At the r2SCAN meta-GGA level, the (1 0 1) TaSn<sub>2</sub> surface in I4/mcm, no. 140 (8.6 Å film) shows a density of states within about 0.2 eV of the Fermi energy of 0.451 states/eV per atom.
At the GAM level, a thin (110)-oriented layer of FeSi<sub>2</sub> (iron disilicide) (about 8 Å thick, with Co for the outermost Fe) shows a density of states within about 0.2 eV of the Fermi energy of 0.794 states/eV per atom.
At the HSE06 hybrid DFT level, the (1 0 0) VMo surface in P4/nmm, no. 129 (12.2 Å film) (remark: doubtful: the cells may differ in a second way, such as a distortion that only some of them made, so their differences needn't come from the stated change) shows a density of states within about 0.2 eV of the Fermi energy of 0.665 states/eV per atom.
At the HSE06 hybrid DFT level, the (0 0 1) CoNi<sub>4</sub> surface in I4/m, no. 87 (6.9 Å film) (remark: doubtful: the cells may be in different spin or electronic states, so their differences needn't come from the stated change) shows a density of states within about 0.2 eV of the Fermi energy of 0.171 states/eV per atom, a spin polarization near the Fermi level of 44.52 % and a max. atomic spin moment m<sub>s</sub> of 2.206 μ_B.
At the GGA-PBEsol level, the (0 1 0) RuCoCu<sub>2</sub>Al<sub>5</sub> surface in Imm2, no. 44 (6.2 Å film) shows a density of states within about 0.2 eV of the Fermi energy of 0.617 states/eV per atom, a spin polarization near the Fermi level of 1.24 % and a max. atomic spin moment m<sub>s</sub> of 0.389 μ_B.
According to GGA-PBEsol, the (010) surface of La3RuSn in P21/m (10.9 Å film) has a density of states within about 0.2 eV of the Fermi energy of 0.850 states/eV per atom.
According to HSE06 hybrid DFT, a (100) film of TiAu (about 14 Å thick, with Cu for the outermost Au) has a density of states within about 0.2 eV of the Fermi energy of 0.455 states/eV per atom, a spin polarization near the Fermi level of 5.57 % and a max. atomic spin moment m<sub>s</sub> of 1.340 μ_B.
At the GGA-PBEsol level, the (1 1 0) ZrTi<sub>4</sub>Co surface in P4/mmm, no. 123 (8.4 Å film) shows a density of states within about 0.2 eV of the Fermi energy of 1.284 states/eV per atom and a max. atomic spin moment m<sub>s</sub> of 0.000 μ_B.
At the r2SCAN+SOC level, the (101) surface of U3Si in I4/mcm (9.7 Å film) shows a density of states within about 0.2 eV of the Fermi energy of 2.365 states/eV per atom.
According to r2SCAN+D3(BJ)-ATM, the (1 1 0) NbRuCu surface in I4mm, no. 107 (4.6 Å film) has a density of states within about 0.2 eV of the Fermi energy of 0.889 states/eV per atom.
At the GGA-PBEsol level, ErCu2In in Fm-3m, no. 225 shows a density of states within about 0.2 eV of the Fermi energy of 2.020 states/eV per atom, a mean Fermi velocity ⟨v<sub>F</sub>⟩ of 1.480 10⁵ m/s, a spin polarization near the Fermi level of -78.90 % and a max. atomic spin moment m<sub>s</sub> of 2.606 μ_B.
According to r2SCAN+D3(BJ)-ATM, Ca2PtAu in Amm2 has a density of states within about 0.2 eV of the Fermi energy of 0.332 states/eV per atom and a mean Fermi velocity ⟨v<sub>F</sub>⟩ of 7.088 10⁵ m/s.
According to HSE06 hybrid DFT, the (10-10) Ca<sub>2</sub>Mg<sub>3</sub>Zn surface in P6<sub>3</sub>/mmc, no. 194 (15.9 Å film) has a density of states within about 0.2 eV of the Fermi energy of 0.533 states/eV per atom.
At the vdW-DF level, the (11-20) LaAuAs surface in P6<sub>3</sub>/mmc, no. 194 (6.6 Å film) shows a density of states within about 0.2 eV of the Fermi energy of 0.602 states/eV per atom.
At the HSE06 hybrid DFT level, the (1 0 0) LaCoIrGe<sub>2</sub> surface in I-4m2, no. 119 (4.1 Å film) shows a density of states within about 0.2 eV of the Fermi energy of 0.380 states/eV per atom.
According to r2SCAN meta-GGA, a (110) film of LaScAgGa (about 13 Å thick, with Sn for the outermost Ga) has a density of states within about 0.2 eV of the Fermi energy of 0.849 states/eV per atom.
At the mBEEF level, a thin (110)-oriented layer of Pd<sub>2</sub>AgSb (about 9 Å thick (on the ordered crystal's own axes)) (remark: doubtful) shows a density of states within about 0.2 eV of the Fermi energy of 0.470 states/eV per atom.
At the HSE06 hybrid DFT level, the (0 1 0) SrZnSn<sub>2</sub> surface in P2<sub>1</sub>/m, no. 11 (9.0 Å film) (remark: doubtful) shows a density of states within about 0.2 eV of the Fermi energy of 0.265 states/eV per atom.
At the HSE06 hybrid DFT level, a thin (100)-oriented layer of La<sub>3</sub>B<sub>2</sub>N<sub>4</sub> (about 7 Å thick) shows a density of states within about 0.2 eV of the Fermi energy of 0.263 states/eV per atom.
According to r2SCAN meta-GGA, the (0 1 0) Ti<sub>3</sub>InN surface in C2/m, no. 12 (6.2 Å film) has a density of states within about 0.2 eV of the Fermi energy of 0.891 states/eV per atom.
At the r2SCAN meta-GGA level, the (10-10) surface of WCoGe in P-62m (10.4 Å film) (remark: doubtful: the cells may differ in a second way, such as a distortion that only some of them made, so their differences needn't come from the stated change) shows a density of states within about 0.2 eV of the Fermi energy of 0.491 states/eV per atom, a spin polarization near the Fermi level of 0.18 % and a max. atomic spin moment m<sub>s</sub> of 1.345 μ_B.
At the r2SCAN meta-GGA level, the (0001) Ag<sub>4</sub>CuS<sub>2</sub> surface in R-3m, no. 166 (21.3 Å film) shows a density of states within about 0.2 eV of the Fermi energy of 0.395 states/eV per atom.
At the GGA-PBEsol level, the (0 1 0) ZrTiMo<sub>2</sub>C<sub>4</sub> surface in C2/m, no. 12 (7.7 Å film) shows a density of states within about 0.2 eV of the Fermi energy of 0.544 states/eV per atom.
At the HSE06 hybrid DFT level, SrNi<sub>2</sub>Ga<sub>2</sub> in Fddd, no. 70 shows a density of states within about 0.2 eV of the Fermi energy of 0.433 states/eV per atom.